formula  symmetry  case  method  isotropic Poisson ratio (VRH)  polycrystalline longitudinal sound velocity [km s⁻¹]  transverse acoustic velocity v$_{T}$ in polycrystalline form [km s⁻¹]  θ$_{D}$ from elastic constants [K]
NiPd3  Cmmm  on the lattice of PtPd3  r²SCAN  0.318  4.395  2.270  307.0
Si$_{3}$P$_{4}$  P-43m  same cell size and shape as Si$_{3}$As$_{4}$  PBEsol  0.118  6.421  4.226  497.9